Simulation summary

Task: estimate the r2SCAN+U result for Sr2HfVO6 in C2/m.
Answer: net magnetization 0.00 μ_B/atom

Task: estimate the r2SCAN+rVV10 result for the potassium lithium neptunium selenide KLiNpSe3 in P2_1/m, no. 11.
Answer: net magnetization 0.00 μ_B/atom

Q: What does r2SCAN+U give for the sodium calcium cerium oxide NaCa2CeO4 in I4/mmm, no. 139?
A: The net magnetization is 0.00 μ_B/atom.

Task: estimate the r2SCAN+U result for the barium manganese titanium oxide Ba3MnTi2O9 in P6_3mc, no. 186.
Answer: net magnetization 0.00 μ_B/atom

Task: estimate the r²SCAN result for Ca5Ga2Bi intermetallic in I4/mcm, no. 140.
Answer: net magnetization 0.23 μ_B/atom

Task: estimate the r2SCAN+U+rVV10 result for NiN6H18I6 in C2/c, no. 15.
Answer: net magnetization 0.00 μ_B/atom

Q: What does r²SCAN give for Ti3Fe2Ag intermetallic in P4/mmm, no. 123?
A: The net magnetization is 0.00 μ_B/atom.

Task: estimate the r²SCAN result for Y5Ni2 in C2/c.
Answer: net magnetization 0.00 μ_B/atom

Q: What does r²SCAN give for Gd3In5O12 in Ia-3d?
A: The net magnetization is 1.05 μ_B/atom.

Q: What does r2SCAN+rVV10 give for Ag2CrV2Te6 in C2/m?
A: The net magnetization is 0.60 μ_B/atom.

Q: What does r2SCAN+rVV10 give for C2H12FeN10O6 in P-1, no. 2?
A: The net magnetization is 0.13 μ_B/atom.

Q: What does r2SCAN+U give for the strontium iron oxide Sr5Fe5O14 in Pmmm, no. 47?
A: The net magnetization is 0.15 μ_B/atom.

Task: estimate the r²SCAN result for the nickel sulfide Ni17S18 in R-3m, no. 166.
Answer: net magnetization 0.04 μ_B/atom

Task: estimate the r2SCAN+U result for the cesium copper plutonium oxide Cs2Cu2PuO6 in C2/m, no. 12.
Answer: net magnetization 0.00 μ_B/atom

Task: estimate the r²SCAN result for Ti4CrZn3 intermetallic in P4/mmm, no. 123.
Answer: net magnetization 0.00 μ_B/atom

Task: estimate the r²SCAN result for the aluminum titanium selenide AlTi4Se8 in F-43m, no. 216.
Answer: net magnetization 0.00 μ_B/atom

Q: What does r²SCAN give for La4Ga3Sn intermetallic in Pmm2, no. 25?
A: The net magnetization is 0.00 μ_B/atom.

Q: What does r2SCAN+rVV10 give for CrGeOS in Imm2?
A: The net magnetization is 0.00 μ_B/atom.

Q: What does r²SCAN give for TaNb6Ni6 intermetallic in R-3m, no. 166?
A: The net magnetization is 0.11 μ_B/atom.

Task: estimate the r²SCAN result for the rubidium sodium gallium fluoride Rb3Na2GaF9 in P-3m1, no. 164.
Answer: net magnetization 0.07 μ_B/atom

Task: estimate the r2SCAN+rVV10 result for Rb4Pu3SnTe8 in R-3m.
Answer: net magnetization 0.88 μ_B/atom

Q: What does r2SCAN+U+rVV10 give for the cesium lithium chromium iodide Cs2LiCrI6 in P-3m1, no. 164?
A: The net magnetization is 0.00 μ_B/atom.

Q: What does r2SCAN+rVV10 give for the sodium ruthenium chloride Na3RuCl7 in Cm, no. 8?
A: The net magnetization is 0.00 μ_B/atom.

Q: What does r²SCAN give for MnPd4Au4 in I4/mmm?
A: The net magnetization is 0.51 μ_B/atom.